Simulation summary

compound, space group, method, result
magnesium nickel vanadium oxide (Mg11Ni24VO36), Cmmm, r2SCANh, volumetric mass density 5.84 g cm⁻³; formation energy ΔE_cp relative to the most competing phases 18 meV atom⁻¹
Hf-Cu-Be compound Hf3CuBe5, Cmc21, r2SCAN, volumetric mass density 8.84 g cm⁻³; cohesive energy E_c 4.83 eV per atom; N(E_F) 0.573 per eV per atom
hafnium telluride (HfTe4), P4/nbm, r2SCAN+rVV10, volumetric mass density 7.43 g cm⁻³; formation energy ΔE_cp relative to the most competing phases 66 meV atom⁻¹; cohesive energy E_c 3.87 eV per atom
Hf-Ir-Ga compound Hf6IrGa2, P-62m, r2SCAN, volumetric mass density 13.09 g cm⁻³; formation energy ΔE_cp relative to the most competing phases 41 meV atom⁻¹; cohesive energy E_c 6.20 eV per atom; N(E_F) 0.97 per eV per atom
cobalt nickel telluride (Co3Ni2Te), P63/m, r2SCAN, volumetric mass density 8.57 g cm⁻³; formation energy ΔE_cp relative to the most competing phases 89 meV atom⁻¹; cohesive energy E_c 4.28 eV per atom; N(E_F) 0.58 per eV per atom
Bi8PbBa11Te4O36, P1, r2SCAN, volumetric mass density 7.51 g cm⁻³; formation energy ΔE_cp relative to the most competing phases 7 meV atom⁻¹; cohesive energy E_c 4.61 eV per atom
copper nickel silicide (Cu2NiSi), P-3m1, r2SCAN, volumetric mass density 7.37 g cm⁻³; formation energy ΔE_cp relative to the most competing phases 185 meV atom⁻¹; cohesive energy E_c 4.34 eV per atom; N(E_F) 0.44 per eV per atom
Cs2NiPd29S4, P1, r2SCAN, volumetric mass density 8.92 g cm⁻³; cohesive energy E_c 3.96 eV per atom; N(E_F) 1.032 per eV per atom